Compound & Case & Functional & Remark & Result \\
\hline
amorphous Ga-Zn oxide (Ga:Zn = 1:2) & Zn atom (bonded to 4 O; 2.36 Å from the defect) at an O vacancy (charge +2; the missing O was bonded to 4 Zn; nearest metals Zn at 2.1 Å, Zn at 2.4 Å, Zn at 2.5 Å, Zn at 2.9 Å and Ga at 3.0 Å) & LAK on r2SCAN geometries & such values missed their lab check; a learned potential made the glass; includes a lasting rearrangement of the glass & quadrupole coupling C_Q of ⁶⁷Zn 24.8 MHz \\
underdense amorphous InGaZnO$_4$ of density 4.75 g/cm³ & Zn atom (bonded to 4 O at 1.87 to 2.10 Å), defect-free, quenched sample 3 & r2SCAN with semicore states & such values missed their lab check; a learned potential made the glass & quadrupole coupling C_Q of ⁶⁷Zn -33.1 MHz \\
non-crystalline In–Ga–Zn oxide with [In]:[Ga]:[Zn] = 1:3:6 & Zn atom (bonded to 4 O; 3.54 Å from the defect) at interstitial H (charge -1; as H on metal; nearest metals Zn at 1.7 Å, In at 1.8 Å, In at 2.7 Å, Zn at 3.3 Å and In at 3.4 Å) & HSE06 on r2SCAN geometries & such values missed their lab check; a learned potential made the glass; usually not the lowest form at this charge & quadrupole coupling C_Q of ⁶⁷Zn -12.7 MHz \\
amorphous Ga-Zn-O with Ga:Zn = 1:5 & Zn atom (bonded to 4 O; 3.36 Å from the defect) at interstitial H (charge -1; as H on metal; nearest metals Zn at 1.6 Å, Zn at 1.8 Å, Zn at 1.9 Å, Zn at 3.3 Å and Zn at 3.4 Å) & LAK on r2SCAN geometries & such values missed their lab check; a learned potential made the glass; usually not the lowest form at this charge & quadrupole coupling C_Q of ⁶⁷Zn -7.6 MHz \\
non-crystalline In–Ga–Zn oxide with [In]:[Ga]:[Zn] = 2:2:1 & Zn atom (bonded to 4 O at 1.97 to 2.04 Å), defect-free, quenched sample 5 & HSE06 on r2SCAN geometries & such values missed their lab check; a learned potential made the glass & quadrupole coupling C_Q of ⁶⁷Zn -11.4 MHz \\
amorphous In-Zn-O with In:Zn = 2:1 & Zn atom (bonded to 4 O at 1.86 to 2.17 Å), defect-free, quenched sample 2 & HSE06 on r2SCAN geometries & such values missed their lab check; a learned potential made the glass & quadrupole coupling C_Q of ⁶⁷Zn 43.7 MHz \\
non-crystalline In–Ga–Zn oxide with [In]:[Ga]:[Zn] = 1:1:4 & Zn atom (neighbours O at 1.92, 1.96 and 1.98 Å; H at 1.74 Å; nearest metal Zn at 2.80 Å; 1.74 Å from the defect) at an O vacancy holding one H (charge +1; as H on metal; the missing O was bonded to 4 Zn; nearest metals Zn at 2.0 Å, Zn at 2.0 Å, Zn at 2.0 Å, Zn at 3.0 Å and Zn at 3.4 Å) & LAK on r2SCAN geometries & such values missed their lab check; a learned potential made the glass & quadrupole coupling C_Q of ⁶⁷Zn -12.7 MHz; field-gradient asymmetry η 0.33 \\
amorphous In-Ga-Zn oxide (In:Ga:Zn = 1:1:2) & Zn atom (bonded to 4 O; 3.78 Å from the defect) at an O vacancy holding two H (charge +2; as one H on metal and a hydroxyl; the missing O was bonded to 1 In and 3 Zn; nearest metals Zn at 2.0 Å, Zn at 2.0 Å, In at 2.1 Å, Zn at 2.4 Å and Zn at 3.6 Å) & LAK on r2SCAN geometries & such values missed their lab check; a learned potential made the glass & quadrupole coupling C_Q of ⁶⁷Zn -12.6 MHz \\
non-crystalline In–Ga–Zn oxide with [In]:[Ga]:[Zn] = 1:2:1 & Zn atom (bonded to 4 O; 3.10 Å from the defect) at an O vacancy holding one H (charge -1; as H on metal; the missing O was bonded to 1 In, 1 Ga and 1 Zn; nearest metals Ga at 1.7 Å, In at 2.1 Å, Zn at 2.5 Å, Ga at 2.9 Å and Ga at 3.1 Å) & HSE06 on r2SCAN geometries & such values missed their lab check; a learned potential made the glass; it may ionize in a larger cell; metals trap two of the electrons, and in HSE06 such forms are almost never as stable as charge +1; the sign means little, as η is near 1 & quadrupole coupling C_Q of ⁶⁷Zn -19.4 MHz \\
non-crystalline In–Ga–Zn oxide with [In]:[Ga]:[Zn] = 4:2:3 & Zn atom (bonded to 4 O at 1.88 to 2.15 Å), defect-free, quenched sample 5 & HSE06 on r2SCAN geometries & such values missed their lab check; a learned potential made the glass & quadrupole coupling C_Q of ⁶⁷Zn -31.0 MHz \\
amorphous In-Ga-Zn oxide (In:Ga:Zn = 4:1:1) & Zn atom (with a share of the trapped electrons; neighbours O at 1.94, 1.98 and 2.02 Å; nearest metal In at 2.80 Å; 2.51 Å from the defect) at interstitial H (charge -1; as a hydroxyl; nearest metals In at 2.3 Å, Zn at 2.4 Å, In at 2.5 Å, Zn at 2.5 Å and In at 2.7 Å) & HSE06 on r2SCAN geometries & such values missed their lab check; a learned potential made the glass; it may ionize in a larger cell; metals trap two of the electrons, and in HSE06 such forms are almost never as stable as charge +1 & quadrupole coupling C_Q of ⁶⁷Zn 18.3 MHz; field-gradient asymmetry η 0.12 \\
non-crystalline In–Ga–Zn oxide with [In]:[Ga]:[Zn] = 1:3:2 & Zn atom (bonded to 4 O and 1 H; to 4 O without the defect; 2.05 Å from the defect) at interstitial H (charge -1; as H on metal; nearest metals Ga at 1.6 Å, Zn at 2.0 Å, Ga at 2.6 Å, Ga at 2.9 Å and Ga at 3.0 Å) & HSE06 on r2SCAN geometries & such values missed their lab check; a learned potential made the glass; usually not the lowest form at this charge & quadrupole coupling C_Q of ⁶⁷Zn 24.4 MHz \\
amorphous In-Zn-O with In:Zn = 1:1 & Zn atom (bonded to 5 O at 1.93 to 2.13 Å), defect-free, quenched sample 3 & HSE06 on r2SCAN geometries & such values missed their lab check; a learned potential made the glass & quadrupole coupling C_Q of ⁶⁷Zn 9.8 MHz \\
amorphous In-Zn-O with In:Zn = 1:3 & Zn atom (neighbours O at 1.90, 1.95, 2.03 and 2.13 Å; nearest metal Zn at 2.71 Å; 2.55 Å from the defect) at interstitial H (charge +1; as a hydroxyl; nearest metals Zn at 2.5 Å, Zn at 2.5 Å, Zn at 2.6 Å, Zn at 2.6 Å and Zn at 2.6 Å) & r2SCAN meta-GGA & such values missed their lab check; a learned potential made the glass; includes a lasting rearrangement of the glass & quadrupole coupling C_Q of ⁶⁷Zn -26.9 MHz; field-gradient asymmetry η 0.85 \\
amorphous Ga-Zn oxide (Ga:Zn = 1:1) & Zn atom (with a share of the trapped electrons; neighbours O at 1.96, 2.01 and 2.21 Å; nearest metal Ga at 2.38 Å; 1.82 Å from the defect) at an O vacancy holding one H (charge -1; as H on metal; the missing O was bonded to 2 Ga and 2 Zn; nearest metals Ga at 1.3 Å, Zn at 1.8 Å, Zn at 2.1 Å, Zn at 3.2 Å and Zn at 3.4 Å) & r2SCAN meta-GGA & such values missed their lab check; a learned potential made the glass; metals trap two of the electrons, and in HSE06 such forms are almost never as stable as charge +1 & quadrupole coupling C_Q of ⁶⁷Zn 20.8 MHz; field-gradient asymmetry η 0.71 \\
amorphous In-Zn-O with In:Zn = 1:5 & Zn atom (bonded to 4 O; to 5 O without the defect; 2.54 Å from the defect) at an O vacancy (charge +2; the missing O was bonded to 4 Zn; nearest metals Zn at 1.9 Å, Zn at 2.0 Å, Zn at 2.1 Å, Zn at 2.5 Å and Zn at 2.9 Å) & HSE06 on r2SCAN geometries & such values missed their lab check; a learned potential made the glass & quadrupole coupling C_Q of ⁶⁷Zn -19.4 MHz \\
non-crystalline In–Ga–Zn oxide with [In]:[Ga]:[Zn] = 2:1:1 & Zn atom (bonded to 4 O at 1.94 to 2.11 Å), defect-free, quenched sample 1 & r2SCAN meta-GGA & such values missed their lab check; a learned potential made the glass & quadrupole coupling C_Q of ⁶⁷Zn 31.2 MHz; field-gradient asymmetry η 0.40 \\